LaLuSc2O6 in R3 was studied in MACE-MPA-0 (machine-learned potential), where its bulk modulus B$_0$ equals 114 GPa.